Computed values

Crystal; Space group; Theory; Remark; Hole eff. mass (directional harmonic avg.) [m_e]
PbTl₂I₄; C2/m; r2SCAN; doubtful; 0.939
CdSrAsI; R-3m; optB88-vdW; -; 0.288